scandium orthoniobate in I41, wavelength: 193 by HSE06 with independent particles, at long wavelengths → HSE06 independent-particle refractive index in the long-wavelength limit 2.11, Δn(ω→0) (IPA on HSE06 bands) 0.128
HgBe3Te4 in I-42m by HSEsol (remark: without LO-TO splitting) → highest optical phonon frequency at Γ 511 cm⁻¹
Co3SnGe2 in P-62m by r2SCAN meta-GGA → magnetization M 0.00 Bohr magnetons per atom
Ta8MoGa2Sn in C2/c by r2SCAN meta-GGA → calculated density 14.28 g/cm³, signed distance to the hull of all other phases (positive above) 89 meV per atom, cohesive energy 6.65 eV/atom, DOS at E_F 0.94 per eV per atom